Simulation summary

Calculations on ZnMgSi₂O₆ (Pmc2₁) (at the lattice parameters of MgZnGe₂O₆) with HSE06@PBE yield a calculated band gap of 4.63 eV. With PBE, we obtain for Mn₇NaO₇F (P3m1) (remark: not the ground state) a lattice constant a of 3.454 Å, a lattice constant c of 21.84 Å, a density of 3.962 g/cm³, a mean distance to the nearest neighbour of 2.078 Å, a shortest distance from Mn to its first shell of neighbours of 2.052 Å and a longest distance from Mn to its first shell of neighbours of 2.135 Å. Calculations on ZnCd₂STe₂ (P3m1) with MACE-MPA-0+D3(BJ) (machine-learned potential) yield a bulk modulus of 41 GPa. With PBE, we obtain for Sr2ZrTiO6 (Pmm2) a density of 5.001 g/cm³, a mean distance to the nearest neighbour of 2.088 Å, a lattice constant a of 4.054 Å, a lattice constant b of 8.024 Å, a lattice constant c of 4.188 Å and a mean distance from the Sr site to its 12 nearest neighbours of 2.902 Å.